Computed values

[GGA-PBEsol] Zn3MgO4 (space group No. 156): average volume per atom = 11.9 Å³/atom
[GGA-PBEsol] Ta5Sb3As (space group No. 8): ρ = 12.54 g/cm3, mean nearest-neighbour distance = 2.721 Å, a-axis lattice constant = 14.26 Å, b-axis lattice constant = 3.478 Å, c-axis lattice parameter = 9.974 Å, angle β between the conventional lattice vectors a and c = 133.9 °
[GGA-PBE] NiPtCo(010) surface (space group No. 44), 9.1 Å film: specific surface energy = 2.23 J/m^2
[SevenNet-l3i5+D3(BJ) (machine-learned potential)] Si2SeS3 (space group No. 5): average volume per atom = 22.2 Å³/atom
[DFT-LDA] CoOsSb4(110) surface (space group No. 10), 5.6 Å film: mean nearest-neighbour distance = 2.480 Å, height difference between the highest and lowest nuclei in the film = 3.287 Å, shortest interatomic distance = 2.445 Å
[PW91] AlCuBe4 (space group No. 8), neutral Cu(Be) center (12-fold site), under -4.5% of biaxial strain in the (110) plane, 36-atom cell: density of states N(E) averaged over approximately E_F ± 0.4 eV = 0.164 states/eV per atom
[GGA-PBEsol] MgZn3F8 (space group Immm): effective mass of electrons = 0.46 m₀
[PBEsol+D3(BJ)] In2S3 (space group R-3c), (0001) surface, 8.9 Å film: ionization potential = 6.82 eV